* Ge(001) with an overlayer of GeO2 (model 2), Ge atom (bonded to 1 O at 1.78 Å and 3 Ge at 2.43 to 2.44 Å; 2.4 Å from the defect's centre; 0.8 Å into the Ge from the interface) at a Ge dangling bond (backed by two O and one Ge) (charge +1; 0.2 Å into the amorphous GeO2 from the interface) in a stack: HSE06 hybrid DFT (remark: one small model of the interface) IAO partial charge on Ge in the ground state 0.49 e
* SiO2 on strained Si0.75Ge0.25(110) lattice-matched in plane to Si, Ge atom (bonded to 2 Si at 2.42 to 2.53 Å and 1 Ge at 2.47 Å; 2.0 Å from the defect's centre; 6.3 Å into the Si0.75Ge0.25 from the interface) at a Si vacancy (charge 0; 4.5 Å into the Si0.75Ge0.25 from the interface) in a stack: HSE06 hybrid DFT (remark: one small model of the interface) IAO partial charge on Ge in the ground state -0.07 e